Simulation summary

PBEsol ΔSCF on r2SCAN+rVV10 geometries gives a surface Zn atom (bonded to 3 O, and to Cl of the adsorbate; 1.7 Å below the adsorbate-free surface's top heavy atom) beside intact adsorbed HfCl4 on bare a-InGaZnO4 (adsorbed at an areal density of 0.86/nm²) (remark: its lab check passed, but had no case like this; one small patch, and a learned potential made the glass) a Zn 2p3/2 binding energy shift relative to the substrate peak of 0.55 eV.
HSE06+rVV10 on r2SCAN+rVV10 geometries gives one W atom on free-standing monolayer 1H-WS2 with a vacancy of one W and all its six S neighbours (remark: the same calculation in r2SCAN+rVV10 missed its lab check; includes a lasting relaxation of the sheet; the empty opening is metastable) a binding energy at the most stable site, relative to the free atom (positive = bound) of 8.50 eV, an energy at the penetration transition state, referenced to the free atom of -8.09 eV, an energy relative to an adatom on the pristine sheet at its deepest site of -7.14 eV and an energy difference between the penetration transition state and an adatom on the pristine sheet, positive if the transition state is higher of -6.74 eV.
r2SCAN+rVV10 predicts that the etch step (*O)SnF3 + HF(g) + H2O(g) → *OH + H2O(g) + SnF4(g) (HF breaking the last Sn-O back bond, with H2O as the proton's relay; once the site has reacted with 2 HF; Sn in place of the reacting Si atom; the site also has a dative bond to *OH) on (101)-oriented α-cristobalite SiO2 with 4.9 single surface silanol groups per square nanometer (A_cell = 1.63 nm²) (remark: not checked against measurements; a lower adsorbed state, with the proton already passed, may exist; a proton is already shared or passed in the adsorbed state) has an energy change on co-adsorbing the two unreacted molecules (negative means bound) of -1.75 eV.
RPBE gives Ni diffusion along the Σ7 (321)[-111] symmetric tilt grain boundary in bcc W (remark: the same calculation in r2SCAN missed its lab check) a diffusion activation energy along [-111], including any defect formation of 0.77 eV, a diffusion activation energy along [1-45], including any defect formation of 4.04 eV, an activation energy difference relative to bulk diffusion, along the easiest direction of -3.76 eV and a segregation-corrected activation energy difference, Qgb + E_seg − Q_bulk (easiest direction) of -4.99 eV.
ωB97M-V//ωB97X-D3(BJ) predicts that the loss of neutral OH from gas-phase Co(OH)⁻ to give Co⁻ (remark: not checked against measurements) has an E_diss at 0 K of 3.84 eV.
transition-state theory on optB88-vdW//r2SCAN+rVV10 (no better than guessing on published processes) predicts that the initial uptake of MoOF4 with no inhibitor on TiN(111) bearing a full monolayer of O on the next N sites, one third of them capped with H, vs. amorphous SiO2 at 4.1 OH/nm² (precursor partial pressure 10 Pa) (remark: r2SCAN+rVV10 missed its lab check on sticking probabilities; first steps on ideal surfaces, not a film's selectivity; one patch of a glass that a learned potential made; the slab has a lower form; this approach missed its lab check on selectivity) has a log10 of the uptake rate on oxidised TiN over that on SiO2 at 250 °C of 0.1, a log10 of the uptake rate on oxidised TiN over that on SiO2 at 400 °C of 0.8 and a log10 of the uptake rate on oxidised TiN over that on SiO2 at 550 °C of 1.4.
RPBE//rev-vdW-DF2 gives Ir(C2H4)2 on the (211) surface of iridium (remark: the same calculation in rev-vdW-DF2 missed its lab check) a formation energy (reference species: Ir(s), CH4(g), H2(g)) of 3.41 eV.
DD-RSH-CAM gives an Ar interstitial defect (Ar(i)) in wurtzite GaN (remark: the carriers may be the host's own; a lower state may be missing; this method missed its lab check on levels) a zero-phonon transition energy for hole capture by the q = 0 defect of 1.82 eV, a relaxation energy E_rel (hole capture, initial charge 0) of 0.92 eV, an average phonon energy for hole capture in charge state 0 of 61 meV, a lower limit of the Huang-Rhys parameter for hole capture at q = 0 of 15.1, a classical activation barrier to radiationless hole capture at a centre of charge 0 of 0.22 eV and an emission peak energy for radiative hole capture in charge state 0 of 0.91 eV.
r2SCAN+rVV10 predicts that the reaction Ru(C6H6)(chd) → C12H13Ru* + H* (by C-H scission; Ru(C6H6)(chd) = (benzene)(1,3-cyclohexadiene)ruthenium) at a full inhibitor layer of (dimethylamino)trimethylsilane (bound by SiMe3(NMe2) → SiC5H14N* + ½ H2; 1.9 per nm²) on bare Ru(0001) (1.57 nm² cell) (remark: the inhibitors move aside, over an unknown barrier) has a Bader net atomic charge of the reacting C at the saddle point of -0.20 e and a Bader net atomic charge of the reacting H at the saddle point of -0.01 e.
rev-vdW-DF2 gives Ag substituting for one Mo atom in the outermost plane of stepped Mo(321) (remark: this method missed its lab check on pure metals) an E_sub (Ag replacing Mo, solid Ag and Mo as references) of -0.22 eV and a segregation energy ΔE_seg referenced to a like site 4.0 Å beneath the surface (negative values favour this site) of -2.04 eV.
ωB97M-V without VV10//ωB97X-D3(BJ) gives gaseous SeCl(NEtMe) (name: chloro(ethylmethylamido)selenium) (remark: not checked against measurements) a mean static electronic polarizability ⟨α⟩ of 13.5 Å3.
HSE06-D3(BJ)//r2SCAN+rVV10 gives the reaction Si2H6(g) + Cl* → SiH3* + SiH3Cl(g) (exchange with a surface group; the two bonds swap partners) at a surface Si atom on Si(001)-(2×1):Cl (in-plane supercell area 2.36 nm²) (remark: not checked against measurements) an E_ads of the unreacted molecule (negative = bound) of -0.29 eV, an overall reaction energy, from separated reactants to separated products of -0.37 eV and a reaction energy excluding product desorption (separated reactants to adsorbed products) of -0.31 eV.
r2SCAN+rVV10 predicts that O2 on hydroxylated bixbyite In2O3(111) with 3.4 bridging OH per nm² (adsorbed as the whole molecule, 0.56 per square nanometre) (remark: not checked against measurements) has an adsorption energy E_ads (negative = exothermic) of -0.24 eV.
HISS predicts that O vacancy with 2 added F atoms near the amorphous Al2O3/amorphous InGaZn4O7 interface (1.9 Å into the a-Al2O3 from interface 1) (remark: one site in one model; a lower structure may be missing; not checked against measurements) has an EB (positive = exothermic binding) from 2 atomic F, same charge +2 on both sides of the reaction of 4.99 eV, a total detachment energy of 2 F to free atoms, Fermi level at the valence band edge of amorphous InGaZn4O7 of 4.99 eV, a binding energy of 2 F relative to free atoms (positive = bound), with the Fermi level at midgap of amorphous InGaZn4O7 of 6.41 eV and a binding energy of 2 F relative to free atoms (positive = bound), with the Fermi level at the conduction band minimum of amorphous InGaZn4O7 of 9.80 eV.
HISS predicts that V_O in amorphous In-Ga-Zn-O (In:Ga:Zn = 5:1:6 at. ratio) (EF at CBM, ½O2 as reference state, 162-atom structure no. 5) (remark: a learned potential made the glass; not checked against measurements) has a ΔEf of the most stable configuration among the sites, q = +2 of 3.06 eV and a ΔEf of the most stable configuration among the sites, q = 0 of 3.18 eV.
CCSD(T)//ωB97X-D3(BJ) gives the F⁻ + GeH2F⁺ ion-pair channel of gas-phase GeH2F2 under electron impact (remark: not checked against measurements) a thermochemical threshold at 0 K of 10.49 eV.